Calculated properties

orthorhombic La₂Ni₂Ge (space group No. 71) / r2SCAN / V/N: 20.2 Å^3/atom
orthorhombic Sc₃Ni₆Sn₅ (space group No. 71) / r2SCAN / V/N: 16.9 Å^3/atom
orthorhombic MnFe₁₄Co (space group No. 65) / r2SCAN / V/N: 11.9 Å^3/atom
tetragonal Th₃Pd₁₂Hg (space group No. 123) / r2SCAN / V/N: 17.9 Å^3/atom
trigonal Sc₆Mg₂O (space group No. 164) / r2SCAN / V/N: 21.0 Å^3/atom
trigonal TaSeS (space group No. 156) / optB88-vdW / V/N: 21.1 Å^3/atom
cubic MgSc₂O₄ (space group No. 227) / r2SCAN+U+rVV10 / V/N: 11.9 Å^3/atom
orthorhombic NaErTi₂O₆ (space group No. 26) / r2SCAN / V/N: 10.9 Å^3/atom